crystal & symmetry & system & theory & remark & result \\
\hline
WOF* → WF* + O* on Si-terminated tetragonal WSi$_{2}$(112) with 9.6 O/nm² preadsorbed & - & 1.24 nm² cell & rev-vdW-DF2 & this method missed its lab check on clean surfaces' barriers; the layer has a lower arrangement that the search missed; the barrier may be too high, as the path starts above the reactants' lowest state; the saddle has no imaginary mode on a rigid slab; the surface itself rearranges; the layer rearranges into a higher form than its reference, and a lower one may exist; the search may have missed a lower arrangement of the layer; may include a further rebuilding of the surface; the barrier may be too low, as DFT didn't follow the whole path & energy of the transition state less that on the clean surface, both relative to the gas 0.89 eV \\
Al migration along the Σ9 (221)[1$\bar{1}$0] symmetrical tilt grain boundary in fcc Cu & - & - & DFT-r2SCAN & this method missed its lab check & segregation energy from its most stable site in bulk Cu (negative if bound) -0.02 eV \\
clean Si0.75Ge0.25(001)-2×1 & - & band of the symmetric As-H stretch of AsH2 bonded to Si (one mode per cell) at the reacting site after the step AsH3(g) → AsH2* + H* (at the two atoms of one dimer (bare Si and bare Si)), 2.4 nm² cell & r²SCAN+rVV10 & not checked against measurements; the product may have lower forms & infrared intensity (per cell, field normal to the surface) 0.3 km/mol \\
orthorhombic ZrSi$_{2}$ & Cmcm, no. 63 & vacancy-mediated Hf diffusion, on Zr's site, paired with a vacancy of Zr, axes c < a < b, rich limits set by the pure elements or spontaneous vacancies, ignoring other compounds & RPBE on r²SCAN geometries & the same calculation in r2SCAN missed its lab check; diffusion in real samples may be far faster & activation energy of diffusion with equilibrium vacancies (Zr-rich) 8.06 eV; activation energy of diffusion with equilibrium vacancies (Si-rich) 6.40 eV \\